r²SCAN run on rutile-type zirconia [P4_2/mnm], at 4 gigapascals finished: (V − V_0)/V_0 = -1.817 %
r²SCAN run on Ga3NPSb [P3m1], at 6 gigapascals finished: (V − V_0)/V_0 = -6.386 %
HSE run on ordered In0.5Ga0.25Al0.25P [P3m1], at 4 gigapascals finished: (V − V_0)/V_0 = -4.578 %
r²SCAN run on ordered Mg0.5Zn0.5O [P4/nmm], at 3 gigapascals finished: (V − V_0)/V_0 = -1.581 %
r²SCAN run on ordered In0.2Ga0.8Sb [R3m], at 3 gigapascals finished: (V − V_0)/V_0 = -5.114 %
r²SCAN run on Cd4Zn2Se5Te [P3m1], at 1.5 GPa finished: (V − V_0)/V_0 = -2.703 %
r²SCAN run on BaCu2GeS4 [P3_121], at 3 gigapascals finished: (V − V_0)/V_0 = -4.178 %
r²SCAN run on ordered Si2.5Ge1.5C [R3m], at 2 gigapascals finished: (V − V_0)/V_0 = -1.916 %
GGA-PBEsol run on Ga2AlP2As [P-3m1], at 6 gigapascals finished: (V − V_0)/V_0 = -5.442 %
r²SCAN run on CsMgSbBr6 [P312], at 6 gigapascals finished: (V − V_0)/V_0 = -23.34 %
HSE run on chalcopyrite silver gallium selenide [I-42d], at 1.5 gigapascals finished: (V − V_0)/V_0 = -2.543 %
HSE run on CuGa3As2Se2 [P-4m2], at 3 gigapascals finished: (V − V_0)/V_0 = -3.917 %